Simulation summary

a shorted capacitor of polar (Pca21) Hf0.5Zr0.5O2 (111) between Ir(111) electrodes (6 cation planes thick, ordered alloy, fcc Ir strained to fit the film, abrupt single-domain model, polarization counted from cubic fluorite, with 1/2 H added for each outermost cation at its top interface, polarized away from the top interface, at the interface that the polarization points toward) was studied in r2SCAN+rVV10 (remark: not checked against measurements), where its areal density of contacts from the film's O to the electrode's Ir equals 6.6 per nm², its shortest length of contacts from the film's O to the electrode's Ir equals 2.03 Å, its mean length of contacts from the film's O to the electrode's Ir equals 2.09 Å, its areal density of contacts from the film's Zr to the electrode's Ir equals 15.5 per nm², its shortest length of contacts from the film's Zr to the electrode's Ir equals 2.87 Å and its mean length of contacts from the film's Zr to the electrode's Ir equals 3.32 Å.